{"formula": "Hf6N (11-21)", "sg": "No. 162", "xc": "DFT (r2SCAN)", "surface energy γ [J/m²]": 2.15}
{"formula": "Ge7Ni4Sc4 (1 0 0)", "sg": "No. 139", "case": "ISPIN = 1", "xc": "DFT (r2SCAN)", "surface energy γ [J/m²]": 1.38}
{"formula": "O4SrZn3 (1 1 -1)", "sg": "No. 8", "xc": "DFT (r2SCAN)", "remark": "may be polar", "surface energy γ [J/m²]": 0.91}
{"formula": "ThMo2Si2C", "sg": "P4/mmm", "case": "(103) surface", "xc": "DFT (r2SCAN)", "surface energy γ [J/m²]": 2.01}
{"formula": "BaLi10Mg2 (0 1 0)", "sg": "No. 69", "xc": "DFT (r2SCAN)", "surface energy γ [J/m²]": 0.46}
{"formula": "SrZn5 (21-31)", "sg": "No. 191", "xc": "DFT (r2SCAN)", "surface energy γ [J/m²]": 0.95}
{"formula": "CsCl-type AgSc (1 1 0)", "xc": "DFT (r2SCAN)", "surface energy γ [J/m²]": 1.26}
{"formula": "Ca3Cu4Si4", "sg": "Immm", "case": "(013) surface", "xc": "DFT (r2SCAN)", "surface energy γ [J/m²]": 1.20}
{"formula": "Cl4ITl (0 1 1)", "sg": "No. 70", "xc": "DFT (r2SCAN)", "surface energy γ [J/m²]": 0.05}
{"formula": "Ge6Mg5Pr4 (0 1 1)", "sg": "No. 36", "xc": "DFT (r2SCAN)", "surface energy γ [J/m²]": 0.97}
{"formula": "Ag2Ga9Mg3 (0 1 3)", "sg": "No. 71", "xc": "DFT (r2SCAN)", "surface energy γ [J/m²]": 0.70}
{"formula": "CdCu2GeSe2Te2 (1 1 3)", "sg": "No. 42", "xc": "r2SCAN+rVV10", "surface energy γ [J/m²]": 0.52}